Computed values

The band of the O-H stretch of OH bonded to Si (one mode per cell) at the reacting site after the step O-SiMe3* + SiCl4 → O-SiCl3* + SiMe3Cl (earlier: SiMe3(NMe2) binds at O-H and loses NMe2 as HNMe2) on α-cristobalite SiO2(101) with 4.9 single silanols per nm² (1.6 nm² cell) was studied in HSE06-D3(BJ) (remark: not checked against measurements; the product may have lower forms), where its surface-normal component of the infrared intensity per cell equals 48 km/mol. The band of the antisymmetric Si-N stretch of NH bonded to two Si (one mode per cell) at the reacting site after the step N-H* + MoF6 → N-MoF5* + HF on β-Si3N4(0001) functionalized with NH2 at 6.0/nm² and NH at 6.0/nm² (in-plane cell area of 1.5 nm²) was studied in rev-vdW-DF2 (remark: not checked against measurements; other bonds also changed, which the equation doesn't show; the product may have lower forms; less sure, as it couples to atoms that were held), where its surface-normal component of the infrared intensity per cell equals 2.9 km/mol. Within rev-vdW-DF2, the band of the Si-N stretch of NH2 bonded to Si (4 modes per cell) at the reacting site before the step N-H* + HfCl4 → N-HfCl3* + HCl on dimerized Si(100)-(2×1) slab with one Si–NH2 and one Si–H bond per dimer (all Si–NH2 on the same side of the row) (in-plane cell area of 1.2 nm²) (remark: not checked against measurements) is found to have a surface-normal component of the infrared intensity per cell of 38 km/mol.